SiO$_{2}$ (amorphous, surface OH: 4.1 nm⁻²), band of the antisymmetric deformation of CH3 bonded to C (mixed with the scissor of CH2 bonded to C and N; antisymmetric deformation of CH3 bonded to N; 7 modes per cell) at the reacting site before the step O-H* + O-Hf(NEtMe)3* → (O)2Hf(NEtMe)2* + HNEtMe (earlier: Hf(NEtMe)4 binds at O-H and loses NEtMe as HNEtMe), 1.5 nm² surface cell / r2SCAN+rVV10 (remark: not checked against measurements; one small patch, and a learned potential made the glass) / infrared intensity per cell for polarization perpendicular to the surface: 15 km/mol
otherwise H-passivated Si(001)-(2×1) surface, band of the umbrella of SnH3 bonded to Ge (one mode per cell) at the reacting site after the step SnH4(g) → SnH3* + H* (at the two atoms of one dimer (bare Ge and bare Ge)), 2.4 nm² surface cell / PBEsol (remark: not checked against measurements; the product may have lower forms; rough, from few k-points) / in-plane IR intensity per cell (x + y): 180 km/mol